Simulation summary

In experiments on SnS (Pnma), the band gap is 1.06 eV (single crystal, 300 K, indirect, XPS and IPES). With r²SCAN+rVV10, we obtain for TlI-type SnS a calculated E<sub>gap</sub> of 0.3 eV.